We ran r2SCAN+rVV10 on Sn2GeAs4 (P6_3/mmc) and found that its average volume per atom is 22.6 A^3/atom.

When AlMg2CuTe4 (I-4) is calculated with HSE06, the theoretical bandgap energy is 2.52 eV.

When PdZrB (Pnma) is calculated with r²SCAN, the ΔEf is -0.61 eV per atom.

We ran r²SCAN on Fe6Sr4PoO12Te (I4mm) and found that its net spin moment is 0.00 μB per atom.

When a (100)-oriented VMgSiO4 surface (Imma) is calculated with r2SCAN+U, the E_surf is 2.00 J m-2.

When PdCo3As2 (P4mm) (double counting: fixed, bands: r2scan, kelvin: 300) is calculated with r2SCAN+DMFT at 300 K with a fixed double counting, the proportion of states on the magnetic ions at the poorer edge of the DMFT band gap, defined as 0 if the gap is absent or set by a broad band is 0.00 %.

When VMgN2 (R-3m) (double counting: following, bands: r2scan, kelvin: 600) is calculated with r2SCAN+DMFT at 600 K, paramagnetic, the DMFT bandgap Eg in the PM phase is 0.0 eV, the ratio of the DMFT effective mass to the band mass is 1.41, the DMFT electronic specific heat coefficient per formula unit is 8.5 mJ/(mol K²), the largest long-time local moment (z component, paramagnetic DMFT) is 0.33 μB and the max. local √⟨m_z²⟩ (DMFT) is 1.64 μB.

We ran HSE06 on Ti2Mn3CdO8 (Imm2) and found that its largest site-resolved magnetic moment is 4.17 μB, its magnetization is 0.00 T and its energy gain of the FM state over the most stable alternative spin configuration is -39 meV per magnetic atom.

We ran r2SCAN+D4 on W26S53 (P1) and found that its modulus of elasticity in shear is 32 GPa and its tensile modulus is 79 GPa.

We ran r2SCAN+rVV10 on MgSe (F-43m) and found that its ΔEf is -1.29 eV per atom. Experimentally, MgSe (phase not stated) has a formation enthalpy of -65.2 kcal/mol (298 K).

We ran r²SCAN on Sc8N5 (R-3m) and found that its ΔEf is -1.67 eV per atom.

When Fe5ZnO8 (F-43m) is calculated with r2SCAN+U, the theoretical lowest direct bandgap is 1.71 eV.